[HSE06] Ag2HgGeSe3Te in Cm, (010) surface, 8.4 Å film: calculated E_gap = 1.96 eV
[PBEsol] In1 Ti3, (10-10) film, about 10 Å thick, with bismuth in place of the outermost indium: calculated E_gap = 0.00 eV
[HSE06] triclinic Ni2 Se1 Te2 in P-1: calculated E_gap = 0.00 eV
[HISS] orthorhombic Mg1 S2 Zn1 (010) in Pnma, slab thickness = 9.1 Å: calculated E_gap = 3.89 eV